ωB97M-V//ωB97X-D3(BJ) gives the gas-phase dissociative ionization e⁻ + GeMe(OMe)3 → GeMe(OMe)2 + OCH3⁺ (rearranged) + 2 e⁻ (remark: not checked against measurements) a thermochemical onset at 0 K of 11.09 eV.

PBE0-D3(BJ)//ωB97X-D3(BJ) predicts that the gas-phase dissociative electron attachment e⁻ + TeH(vinyl) → Te(vinyl) + H⁻ (remark: not checked against measurements) has a thermochemical onset at 0 K of 2.00 eV.

r2SCAN-D4//ωB97X-D3(BJ) gives dissociative ionization of gaseous In(PH3) to In + PH3⁺ + 2 e⁻ by electron impact (remark: not checked against measurements) a thermochemical onset at 0 K of 9.87 eV.

PBE0-D3(BJ)//ωB97X-D3(BJ) gives the ReO3⁻ + OH channel of dissociative attachment to ReO3(OH) in the gas phase (remark: not checked against measurements) a thermochemical onset at 0 K of 1.18 eV.

ωB97M-V//ωB97X-D3(BJ) predicts that the gas-phase dissociative electron attachment e⁻ + WCl3Br2 → WCl3Br + Br⁻ (remark: not checked against measurements) has a thermochemical onset at 0 K of -1.34 eV.

B2GP-PLYP-D3(BJ)//ωB97X-D3(BJ) predicts that the process e⁻ + La(CF3)2 → La(CF3) + CF3⁻ (dissociative attachment, gas phase) (remark: not checked against measurements; the neutral has a lower form) has a thermochemical onset at 0 K of 1.69 eV.

PBE0-D3(BJ)//ωB97X-D3(BJ) gives the gas-phase dissociative electron attachment e⁻ + SiMe3(CH2tBu) → SiMe3⁻ + CH2tBu (remark: not checked against measurements) a thermochemical onset at 0 K of 2.87 eV.

r2SCAN-D4//ωB97X-D3(BJ) gives the electron-induced dipolar dissociation of gaseous MoF3Cl into F⁻ and MoF2Cl⁺ (remark: not checked against measurements) a thermochemical onset at 0 K of 10.54 eV.

B2GP-PLYP-D3(BJ)//ωB97X-D3(BJ) gives the CClBrI⁺ + Cl + 2e⁻ channel in electron ionization of gaseous CCl2BrI (remark: this method's mean absolute error is over its lab check's limit) a thermochemical onset at 0 K of 10.47 eV.

ωB97M-V//ωB97X-D3(BJ) gives the gas-phase dissociative electron attachment e⁻ + Cu(acac)2 → Cu(acac) + acac⁻ (acac: acetylacetonato) (remark: not checked against measurements) a thermochemical onset at 0 K of 0.31 eV.

B2GP-PLYP-D3(BJ)//ωB97X-D3(BJ) gives the gas-phase dissociative ionization e⁻ + Ga(CH2Ph)Cl2 → Ga(CH2Ph)Cl + Cl⁺ + 2 e⁻ (remark: not checked against measurements) a thermochemical onset at 0 K of 17.16 eV.

CCSD(T)//ωB97X-D3(BJ) gives the gas-phase dissociative electron attachment e⁻ + iPrOH → CH3CH(CH2)OH + H⁻ (parent molecule: isopropanol) (remark: not checked against measurements) a thermochemical onset at 0 K of 3.61 eV.

B2GP-PLYP-D3(BJ)//ωB97X-D3(BJ) gives the dissociative (e,2e) reaction of gas-phase MoH6 leading to neutral MoH5 and the H⁺ ion (remark: not checked against measurements) a thermochemical onset at 0 K of 16.12 eV.

PBE0-D3(BJ)//ωB97X-D3(BJ) gives the gas-phase dissociative electron attachment e⁻ + Zr(NEtMe)3 → Zr(NEtMe)2⁻ + NEtMe (remark: not checked against measurements) a thermochemical onset at 0 K of 3.41 eV.

ωB97M-V//ωB97X-D3(BJ) predicts that the gas-phase ion-pair formation e⁻ + InMe3(NMe3) → InMe3⁻ + NMe3⁺ + e⁻ (remark: not checked against measurements) has a thermochemical onset at 0 K of 8.36 eV.

CCSD(T)//ωB97X-D3(BJ) predicts that the gas-phase ion-pair formation e⁻ + Rh(C2H4)(CO) → Rh(C2H4)⁻ + CO⁺ + e⁻ (remark: not checked against measurements) has a thermochemical onset at 0 K of 15.15 eV.

r2SCAN-D4//ωB97X-D3(BJ) predicts that the dissociative attachment process e + BHCl → Cl + BH⁻ in the gas phase (remark: not checked against measurements) has a thermochemical onset at 0 K of 4.45 eV.

B2GP-PLYP-D3(BJ)//ωB97X-D3(BJ) predicts that the gas-phase dissociative electron attachment e⁻ + CF3OCF=CF2 → CF3O + C2F3⁻ (parent molecule: perfluoro(methyl vinyl ether)) (remark: not checked against measurements) has a thermochemical onset at 0 K of 2.42 eV.

r2SCAN-D4//ωB97X-D3(BJ) predicts that the gas-phase dissociative electron attachment e⁻ + InCl2(dmae) → InCl(dmae)⁻ + Cl (dmae: 2-dimethylaminoethoxo) (remark: not checked against measurements) has a thermochemical onset at 0 K of 1.68 eV.

ωB97M-V//ωB97X-D3(BJ) predicts that the gas-phase dissociative electron attachment e⁻ + SnCl2(SMe2) → SnCl(SMe2) + Cl⁻ (remark: not checked against measurements) has a thermochemical onset at 0 K of 0.47 eV.

r2SCAN-D4//ωB97X-D3(BJ) predicts that the gas-phase dissociative electron attachment e⁻ + YCl2(SMe) → YCl2 + SMe⁻ (remark: not checked against measurements) has a thermochemical onset at 0 K of 2.00 eV.

ωB97M-V//ωB97X-D3(BJ) predicts that the gas-phase dissociative ionization e⁻ + SiF4(NHMe2) → SiF3(NHMe2)⁺ + F + 2 e⁻ (remark: not checked against measurements) has a thermochemical onset at 0 K of 11.81 eV.

PBE0-D3(BJ)//ωB97X-D3(BJ) gives the gas-phase ion-pair formation e⁻ + SiF3(StBu) → SiF3⁻ + StBu⁺ (rearranged) + e⁻ (remark: not checked against measurements) a thermochemical onset at 0 K of 7.96 eV.

r2SCAN-D4//ωB97X-D3(BJ) predicts that the reaction Si(GeH3)F3(g) + e⁻ → Si(GeH3)F2(g) + F⁻(g) (remark: not checked against measurements) has a thermochemical onset at 0 K of 3.37 eV.

CCSD(T)//ωB97X-D3(BJ) gives the gas-phase dissociative electron attachment e⁻ + GaHMeCl → GaHCl⁻ + CH3 (remark: not checked against measurements) a thermochemical onset at 0 K of 1.25 eV.

r2SCAN-D4//ωB97X-D3(BJ) gives the process e⁻ + B2(OH)4 → HOBB(OH)2 + OH⁻ (dissociative attachment, gas phase) (parent molecule: tetrahydroxydiboron) (remark: not checked against measurements) a thermochemical onset at 0 K of 4.45 eV.

ωB97M-V//ωB97X-D3(BJ) gives the gas-phase dissociative ionization e⁻ + SiH2(OEt) → SiH(OEt)⁺ + H + 2 e⁻ (remark: not checked against measurements) a thermochemical onset at 0 K of 10.48 eV.

r2SCAN-D4//ωB97X-D3(BJ) predicts that the gas-phase dissociative ionization e⁻ + SnF4(OMe2) → SnF4⁺ + Me2O + 2 e⁻ (remark: not checked against measurements) has a thermochemical onset at 0 K of 14.56 eV.

PBE0-D3(BJ)//ωB97X-D3(BJ) gives the gas-phase dissociative ionization e⁻ + Mo(C4H6)(CO)2 → Mo(CO)2⁺ + 1,3-C4H6 + 2 e⁻ (ligand: butadiene) (remark: not checked against measurements) a thermochemical onset at 0 K of 10.11 eV.

CCSD(T)//ωB97X-D3(BJ) gives the LuCl⁺ + Cl + 2e⁻ channel in electron ionization of gaseous LuCl2 (remark: not checked against measurements) a thermochemical onset at 0 K of 11.46 eV.

B2GP-PLYP-D3(BJ)//ωB97X-D3(BJ) predicts that the TiHF⁺ + F + 2e⁻ channel in electron ionization of gaseous TiHF2 (remark: not checked against measurements) has a thermochemical onset at 0 K of 14.02 eV.

B2GP-PLYP-D3(BJ)//ωB97X-D3(BJ) gives the gas-phase dissociative ionization e⁻ + AlMe(NMe2) → Al(NMe2) + CH3⁺ + 2 e⁻ (remark: not checked against measurements) a thermochemical onset at 0 K of 11.40 eV.